wurtzite gallium(III) nitride, Zn incorporated on the Ga sublattice, most stable configuration of each charge state
functional: HSE06
remark: not checked against measurements
minimum principal component of the elastic dipole tensor for q = 0 (positive = expansive): -0.3 eV
median of the three elastic dipole tensor eigenvalues for the defect with charge 0 (positive when the crystal tends to expand): 4.2 eV
P_1 in the 0 charge state (elastic dipole principal values ordered P_1 ≥ P_2 ≥ P_3, positive for dilatation of the crystal): 4.4 eV

solid Sn(hmds)(C7H11N2) (C7H11N2 has SMILES CN(C)Cc1ccc[n-]1), crystalline molecular solid, P21/c symmetry, primitive-cell Z = 4
functional: rev-vdW-DF2
remark: this method missed its lab check on differences between like compounds; this functional's sublimation energies depend on the pseudopotentials
energy of sublimation in the static-lattice approximation: 123.7 kJ/mol
heat of sublimation at 298 K (approximated as static energy − 2RT): 118.8 kJ/mol
negative of the intermolecular contribution to the lattice energy (−U_inter): 130.0 kJ/mol
conformational energy change from the in-crystal to the relaxed gas-phase geometry: -6.3 kJ/mol

aqueous cleavage of the Si-H bond of Si(SiH3)3-H (a cluster model of silicon) by water (helped by F⁻), explicit solvation by 3 further H2O, 1 mol dm⁻³ etchant, by an associative mechanism
functional: B3LYP-D4/C-PCM
remark: this method missed its lab check
free energy difference at 25 °C between the two points that fix the ωB97M-V barrier (upper minus lower): 160.3 kJ/mol

Mo native oxide, modeled as a-MoO₃ with 4.1 OH/nm², reaction O-H* + MoF6 → O-MoF5* + HF, 1.46 nm² supercell, gas pressure 10 Pa
functional: transition-state theory on HSE06-D3(BJ)//r2SCAN+rVV10
remark: r2SCAN+rVV10 missed its lab check on sticking probabilities; a higher saddle may lie on the way; an unconfirmed saddle; an upper limit; from a constrained structure, not a true saddle; one patch of a glass that a learned potential made
log10 of the net rate per site in s⁻¹ at 150 °C, ignoring competing reactions: -9.4
log10 of the net rate per site in s⁻¹ at 250 °C, ignoring competing reactions: -7.6
log10 of the net rate per site in s⁻¹ at 350 °C, ignoring competing reactions: -6.4
log10 of the net rate per site in s⁻¹ at 450 °C, ignoring competing reactions: -5.5

wurtzite-type ZnO(10-10), clean surface, reaction Zn* + 2 HCl(g) + PEt3(g) → Zn vacancy holding 2 H + ZnCl2(PEt3)(g) at a top Zn atom (originally bonded to 3 O), 1.34 nm^2 surface supercell
functional: ωB97M-V//r2SCAN+rVV10
remark: not checked against measurements
overall reaction energy, normalised to the number of atoms removed: -2.39 eV

cubic MgO (magnesia) in Fm-3m, decohesion between adjacent (100) planes, interlayer spacing 2.10 Å at the cut, mixed Mg/O termination on both faces
functional: r2SCAN
energy per unit area to pull the two half-crystals rigidly apart by 1.05 Å: 1.587 J m-2
energy per unit area to pull the two half-crystals rigidly apart by 1.4 Å: 1.863 J m-2
energy per unit area to pull the two half-crystals rigidly apart by 1.9 Å: 2.073 J m-2
energy per unit area to pull the two half-crystals rigidly apart by 2.6 Å: 2.193 J m-2
energy per unit area to pull the two half-crystals rigidly apart by 3.6 Å: 2.240 J m-2
rigid separation energy in the large-separation limit: 2.250 J m-2

t-phase Hf₀.₅Zr₀.₅O₂ (P42/nmc) with 3.12% Cd (cation-site basis) and 1.56% compensating O vacancies (O-site basis), zero stress, one Zr₁₆Hf₁₅CdO₆₃ special quasirandom structure (SQS)
functional: r2SCAN+rVV10
ECN(Cd): 6.3
average bond length of Cd: 2.297 Å
ECN(Hf): 6.6
average bond length of Hf: 2.135 Å
ECN(Zr): 6.7
average bond length of Zr: 2.155 Å

amorphous indium gallium zinc oxide (In:Ga:Zn = 1:1:4 in atomic ratio) with interstitial fluorine, fluoride site at q = -1, bond lengths F–Zn 1.92 Å and F–In 2.11 Å, E_F at the CBM, referenced to ½F₂
functional: DD-PBE0
remark: a learned potential made the glass; not checked against measurements; one site in one model
energy required to form the defect in charge state -1: -3.39 eV

an O vacancy with added 2 H near the interface of amorphous SiO2 on amorphous InGaZnO4, 6.4 Å into the amorphous InGaZnO4 from interface 1
functional: HSE06
remark: one site in one model; a nearby site is lower; a lower state of another sort isn't counted; a lower structure may be missing; the passivant doesn't stay bonded at the defect; not checked against measurements
binding energy against dissociation into 2 free H atoms (positive = bound), with charge +2 conserved: 5.62 eV

TiF₄ + (CH₃)₃CNH₂ → Ti((CH₃)₃CNH)F₃ + HF (protonolysis, gas phase)
functional: transition-state theory with Eckart tunneling on PBE0-D3(BJ)//ωB97X-D3(BJ)
remark: the same calculation in ωB97M-V missed its lab check on rates
log10(k_∞/cm³ molecule⁻¹ s⁻¹) at 100 °C: -22.7
log10(k_∞/cm³ molecule⁻¹ s⁻¹) at 200 °C: -21.0
log10(k_∞/cm³ molecule⁻¹ s⁻¹) at 300 °C: -19.9
log10(k_∞/cm³ molecule⁻¹ s⁻¹) at 400 °C: -19.0

monoclinic ordered Hf₀.₅Zr₀.₅O₂ in Pc, F incorporated on the O sublattice, atomically ordered alloy, global-minimum geometry for each charge state q
functional: HSE06
remark: not checked against measurements
min eig(P_ij), elastic dipole tensor, q = -1, E_F − E_VBM = 0 (positive for expansion): 0.8 eV
intermediate principal component of the defect elastic dipole in charge state -1, Fermi energy at the valence-band maximum, positive for a defect that expands the host: 6.0 eV
maximum eigenvalue of the elastic dipole tensor P_ij for q = -1 and E_F = E_VBM (positive = expansive): 12.6 eV

gas-phase dissociative ionization e⁻ + Ru(MeCp)(dmpd) → Ru(dmpd)⁺ + MeCp + 2 e⁻, dmpd: 2,4-dimethylpentadienyl
functional: ωB97M-V//ωB97X-D3(BJ)
remark: not checked against measurements
0 K thermochemical limit for the reaction: 10.93 eV